* Cu self-diffusion along the coincidence interface of Cu(111) with C-terminated 3C-SiC(-1-1-1), 13:9 coincidence cell, rotation angle 13.9°, SiC strained by -1.4% and -1.4%: PBEsol (remark: the same calculation in r2SCAN missed its lab check; an idealized interface; may depend on the cell's width) Cu SIA migration energy along [-101] 0.52 eV, Cu SIA migration energy along [1-21] 0.52 eV
* Cu self-diffusion along the Σ27 (115)[1-10] symmetric tilt grain boundary in fcc Cu: r²SCAN (remark: this method missed its lab check; may depend on the cell's width) Cu SIA migration energy along [55-2] 0.68 eV
* Cu self-diffusion along the coincidence interface of Cu(111) with O-terminated α-quartz SiO2(0001), 4:1 coincidence cell, rotation angle 0°, SiO2 strained by 2.8% and 2.8%: PBEsol (remark: the same calculation in r2SCAN missed its lab check; an idealized interface; may depend on the cell's width) Cu SIA migration energy along [-101] 0.42 eV, Cu SIA migration energy along [1-21] 0.42 eV
* Cu self-diffusion along the coincidence interface of Cu(111) with Al-terminated α-Al2O3(0001), matched at 13:4 surface cells, rotated by 13.9°, Al2O3 strained by -4.2% and -4.2%: PBEsol (remark: the same calculation in r2SCAN missed its lab check; an idealized interface; metastable, as the host can rebuild around the defect; the cell's two interfaces act on each other across the thin layer) Cu SIA migration energy along [-101] 0.69 eV, Cu SIA migration energy along [1-21] 0.69 eV